DFT results

SbTeCl (P3m1, trigonal) was studied in r2SCAN shifted to the HSE06 gap + SOC, where its theoretical onset above band gap equals 0.21 eV, its onset of direct absorption at 10 per μm equals 2.10 eV, its direct absorption at 589 nm equals 10 per μm and its efficiency of an ideal solar cell 0.5 μm thick by direct absorption equals 27.1 %.
the sodium scandium plutonium sulfide Na<sub>3</sub>Sc<sub>3</sub>PuS<sub>8</sub> (R-3m, rhombohedral) was studied in r²SCAN, where its formation energy equals -1.95 eV/atom.
C<sub>4</sub>H<sub>9</sub>N (P2<sub>1</sub>/c, monoclinic) was studied in r2SCAN + SOC, where its valence spin splitting equals 0.00 meV, its valence spin splitting coefficient α equals 0.00 eV Å, its conduction spin splitting equals 0.00 meV and its conduction spin splitting coefficient α equals 0.00 eV Å.
Within r2SCAN+rVV10, K2NaRhCl6 (P-3m1) is found to have a volume of 26.3 Å³/atom.
Within r²SCAN, the Ba-Zn-In-Ga compound Ba<sub>2</sub>Zn<sub>3</sub>In<sub>4</sub>Ga (P-4m2, tetragonal) is found to have a formation energy of -0.42 eV/atom.
AuSiTe (Pnma) was studied in r2SCAN+rVV10, where its wavelength (dip in reflectance) equals 420 nm and its reflectance (dip in reflectance) equals 35 %.
the Ni-Ru-Ga compound Ni<sub>3</sub>RuGa<sub>4</sub> (P4/mmm, tetragonal) was studied in r²SCAN (remark: metallic, and in good metals electrons carry most of the heat), where its bulk over shear modulus equals 2.61, its longitudinal sound speed equals 5.49 km/s, its transverse sound speed equals 2.77 km/s, its mean sound speed equals 3.10 km/s, its Debye temperature equals 399 K and its minimum lattice thermal conductivity equals 1.1 W/(m K).
the lead yttrium copper telluride PbYCuTe<sub>3</sub> (Cmcm, orthorhombic) was studied in HSE, where its theoretical band gap equals 1.10 eV.
Within r²SCAN, the Ir-Pd-Sn compound IrPdSn<sub>2</sub> (Pmc2<sub>1</sub>, orthorhombic) is found to have a states at the Fermi level per eV per atom of its element (Ir 5d) of 0.25, a states at the Fermi level per eV per atom of its element (Pd 4d) of 0.13, a states at the Fermi level per eV per atom of its element (Sn 5s) of 0.051 and a states at the Fermi level per eV per atom of its element (Sn 5p) of 0.24.
Within r2SCAN+rVV10, CsCl3 (Pnma) is found to have a formation energy of -1.33 eV/atom.
Within r²SCAN, the zirconium copper phosphide ZrCu<sub>2</sub>P<sub>2</sub> (P-3m1, trigonal) is found to have a states at the Fermi level per eV per atom of its element (Zr 4d) of 0.26, a states at the Fermi level per eV per atom of its element (Cu 3d) of 0.045 and a states at the Fermi level per eV per atom of its element (P 3p) of 0.084.
Within r²SCAN, ordered Sr<sub>0.5</sub>Ca<sub>0.5</sub>Pd<sub>5</sub> (Pmmm, orthorhombic) is found to have an electrons per atom (filled shells, Pd 4d) of 9.4 and a band centre from the Fermi level (filled shells, Pd 4d) of -2.51 eV.